TaNb5N6 (space group P-6m2), Ti substituting for Nb (site 2 of 3), 20% Ti by DFT-LDA => density of states within about 0.4 eV of the Fermi level 0.317 states/eV per atom
TiPtSe$_4$ (space group P$\bar{3}$m1), Sc replacing Ti, 1 of 4 replaced by GFN1-xTB (tight binding) (remark: doubtful: it relaxed to a cell whose proportions differ from the given one's by over 8%) => density of states within about 0.4 eV of the Fermi level 0.950 states/eV per atom
6R-CaSi2 (space group R-3m), Sr substituting for Ca, 1 in 8 by PBE+D3(BJ) => density of states within about 0.4 eV of the Fermi level 0.182 states/eV per atom
AgAl (space group P2/m), Pd replacing Ag (next to 10 Ag and 2 Al), 1 of 16 replaced by DFT (PBEsol) (remark: doubtful) => density of states within about 0.4 eV of the Fermi level 0.305 states/eV per atom
Sc$_3$PbC (space group P4/mmm), N replacing C, ε$_{biaxial}$ = -1.5%, strain plane (001) in the ordered-cell basis, N doping level 25% by DFT (PBEsol) => density of states within about 0.4 eV of the Fermi level 0.514 states/eV per atom
Y$_2$AlSi$_2$ (space group C2/m), Ga replacing Si, 1 of 14 replaced by r2SCAN+SOC => density of states within about 0.4 eV of the Fermi level 0.422 states/eV per atom
LaThZn (space group Ima2) by TPSS => density of states within about 0.4 eV of the Fermi level 1.177 states/eV per atom
ordered Sn$_{0.125}$Si$_{0.875}$ (space group P3m1), As replacing Si (site 1 of 7), 1 of 28 replaced by DFT (PBE) => density of states within about 0.4 eV of the Fermi level 0.145 states/eV per atom